Calculated properties

G0W0@ωB97X-D3(BJ)//ωB97X-D3(BJ) predicts that gaseous GaH2(OH) (name: dihydrido(hydroxo)gallium) has a binding energy of occupied level 1 (counted from the highest, with levels of like energy grouped) of 11.4 eV.
transition-state theory on ωB97M-V//r2SCAN+rVV10 gives the reaction O-H* + InMe3 → O-InMe2* + CH4 (first ligand exchange) on hydroxylated hexagonal La2O3(0001), with 10.0 OH per nm² (1.20 nm² cell) (remark: r2SCAN+rVV10 missed its lab check on barriers) a log10 of the rate of crossing the barrier in s⁻¹ (from the gas at 1 Torr, per free site, 400 °C) of 4.3, a log10 of the rate constant of crossing the barrier in s⁻¹ (from the adsorbed state, 100 °C) of 1.6, a log10 of the rate constant of crossing the barrier in s⁻¹ (from the adsorbed state, 200 °C) of 3.8, a log10 of the rate constant of crossing the barrier in s⁻¹ (from the adsorbed state, 300 °C) of 5.3 and a log10 of the rate constant of crossing the barrier in s⁻¹ (from the adsorbed state, 400 °C) of 6.3.
RPBE//rev-vdW-DF2 gives Al(CH3)3 adsorbed on the Mo(321) surface precovered with 10.8 × 10^14 F atoms/cm² (supercell area of 1.11 nm²) (remark: the same calculation in rev-vdW-DF2 missed its lab check on clean surfaces; a pose with a barely broken bond is lower; an adsorbed state may be short-lived; it may split as it lands; it binds differently on the clean surface) a change in adsorption energy from the clean surface (positive if weaker) of 1.57 eV.
LC-ωPBE-D3(BJ)/SMD//B3LYP-D4 predicts that the aqueous oxidation of the Ge-Si bond in GeH(SiH3)(OH)-SiH3, a cluster model of SiGe, by peracetic acid with HF (3 extra explicit H2O, preassociated etchant at 1 mol/L, multistep oxidation) (remark: this method missed its lab check; the change with temperature is unreliable; ωB97M-V's barriers for Ge and SiGe are far above those from measured etch rates) has a log10 of the Eyring rate per bond in s⁻¹ (80 °C, 1 mol/L of preassociated etchant) of -3.5.
r2SCAN gives an In atom (with a share of the trapped electrons; neighbours O at 2.11, 2.16, 2.19 and 2.44 Å; nearest metal Ga at 2.57 Å; 1.87 Å from the defect) at an O vacancy with one H 2.4 Å away (charge -1; as H on metal; the missing O was bonded to 1 In and 2 Ga; the metals nearest to the vacant site are Ga at 1.3 Å, In at 1.9 Å, Ga at 2.2 Å, Ga at 3.6 Å and In at 3.6 Å) in a-InGaO (In:Ga = 1:1) (remark: not checked against measurements; a learned potential made the glass; metals trap two of the electrons, and in HSE06 such forms are almost never as stable as charge +1; without the cell's charged background, about 0.2 eV higher per unit of positive charge; with the core hole its sign may differ) an initial-state In 1s binding-energy shift (relative to its element's mean in the defect-free film) of -0.10 eV and an initial-state In 1s binding-energy shift (relative to the same atom without the defect) of 0.32 eV.
r2SCAN gives the F(O)–Al(Si) complex in alpha-quartz silicon(IV) oxide (P3_221, no. 154) (lowest-energy structure taken separately for each charge) (remark: not checked against measurements) a relaxation volume (charge 0) of 8.2 Å³, a slope of the formation energy with tensile biaxial strain in the (001) plane (charge 0) of -36 meV/%, a slope of the formation energy with tensile strain under uniaxial stress along [100] (charge 0, minimum over orientations) of -29 meV/% and a slope of the formation energy with tensile strain under uniaxial stress along [100] (charge 0, maximum over orientations) of 1 meV/%.
r2SCAN+rVV10//rev-vdW-DF2 predicts that adsorbed HF on the silicon-terminated (111) surface of C54-phase TiSi2 already bearing 15.4 fluorine adatoms per square nanometer (supercell area of 1.36 nm²) (remark: the same calculation in rev-vdW-DF2 missed its lab check on clean surfaces; the surface itself rearranges; the layer rearranges into a lower form than its reference; the layer has a lower arrangement that the search missed; may include a further rebuilding of the surface) has an adsorption energy (negative if bound) of -0.39 eV and a change in adsorption energy from the clean surface (positive if weaker) of -0.17 eV.
LAK on r2SCAN geometries gives 3C-SiC (F-43m) with Tl on 1.56% of the C sites (7.6×10²⁰ cm⁻³) (periodic array of neutral dopants, at the undoped r2SCAN lattice, no spin-orbit coupling) (remark: not checked against measurements) a magnetic moment per dopant of 1.01 μB, a magnetic moment on Tl of 0.24 μB and a magnetic moment on Tl's neighbors of 0.18 μB.